DFT results

pristine RuAl(110), surface Ru atom (bonded to 6 Al and 4 Ru, and to I of the adsorbate; 0.1 Å above the adsorbate-free surface's top heavy atom; one of 5 alike) beside reacted SiI4 (split into ISi (on Ru) and 3 × I (on Ru)), adsorption density 1.00 nm⁻² / r2SCAN ΔSCF on r2SCAN+rVV10 geometries (remark: its lab check passed, but had no case like this; other products may be lower) / Ru 3d5/2 chemical shift referenced to the substrate's own Ru 3d5/2 line 0.09 eV / ΔBE_initial(Ru 3d5/2) vs. substrate peak 0.22 eV / relaxation contribution to the Ru 3d5/2 chemical shift with respect to the substrate peak -0.13 eV
Ru(0001) surface with a 1/4 ML p(2×2) oxygen adlayer in hcp hollow sites, Ru atom (bonded to 7 C, and to 3 Ru of the surface) of intact adsorbed tricarbonyl(2,3-dimethylbutadiene)ruthenium, adsorption density 0.99 nm⁻² / RPBE ΔSCF on r2SCAN+rVV10 geometries (remark: not checked against measurements; at best metastable, as a reacted form is lower; less sure for a transition metal in a compound) / core-level Ru 3d5/2 binding-energy shift (relative to Ru bonded to 7 C in gaseous Ru(dmbd)(CO)3, after adding the adsorbate-free surface's work function) -1.49 eV
TiN(111) covered by 2/3 ML O + 1/3 ML OH, both on the N sites that continue the bulk lattice, Ru atom (bonded to 4 O) of intact adsorbed RuO4, adsorption density 1.08 nm⁻² / RPBE ΔSCF on r2SCAN+rVV10 geometries (remark: not checked against measurements; an idealized termination; partly dissociated, with a bond stretched by over 18%; a bond of the surface opens; less sure for a transition metal in a compound) / work-function-corrected Ru 3d5/2 binding energy shift vs. Ru with 4 bonded O neighbours in RuO4 vapour (Φ of the adsorbate-free surface added) -10.00 eV
O(2×1)/Mo(110) with threefold-hollow adsorption at θ_O = 0.5, Ru atom (bonded to 4 O) of intact adsorbed RuO4, adsorption density 0.89 nm⁻² / r2SCAN ΔSCF on r2SCAN+rVV10 geometries (remark: not checked against measurements; partly dissociated, with a bond stretched by over 18%; at best metastable, as a reacted form is lower; a bond of the surface opens; less sure for a transition metal in a compound) / work-function-corrected Ru 3d5/2 binding energy shift vs. Ru with 4 bonded O neighbours in RuO4 vapour (Φ of the adsorbate-free surface added) -9.20 eV / initial-state Ru 3d5/2 binding energy shift (vs. Ru bound to 4 O in gaseous RuO4, work function of the adsorbate-free surface added) -5.02 eV / final-state (FS) term of the Ru 3d5/2 CLS (ref. Ru bound to 4 O in RuO4 gas, adsorbate-free surface WF added) -4.18 eV
bare Rh(111), Ru atom (in O3Ru; bonded to 3 O, and to Rh of the surface) of reacted RuO4 (split into O3Ru (on Rh) and O (on Rh)), coverage 1.01 per nm² / r2SCAN ΔSCF on r2SCAN+rVV10 geometries (remark: not checked against measurements; other products may be lower; less sure for a transition metal in a compound) / work-function-corrected Ru 3d5/2 binding energy shift vs. Ru with 4 bonded O neighbours in RuO4 vapour (Φ of the adsorbate-free surface added) -8.56 eV / initial-state Ru 3d5/2 binding energy shift (vs. Ru bound to 4 O in gaseous RuO4, work function of the adsorbate-free surface added) -4.18 eV / final-state (FS) term of the Ru 3d5/2 CLS (ref. Ru bound to 4 O in RuO4 gas, adsorbate-free surface WF added) -4.38 eV
α-cristobalite SiO2 (101) with silanol number αOH = 4.9 nm⁻² (single silanols), Ru atom (in a molecule with no bond to the surface; bonded to 10 C) of intact adsorbed (benzene)(1,3-cyclohexadiene)ruthenium, adsorption density 0.61 nm⁻² / PBEsol ΔSCF on r2SCAN+rVV10 geometries (remark: not checked against measurements; less sure for a transition metal in a compound) / core-level Ru 3d5/2 binding-energy shift (relative to Ru bonded to 10 C in gaseous Ru(C6H6)(chd)) 0.14 eV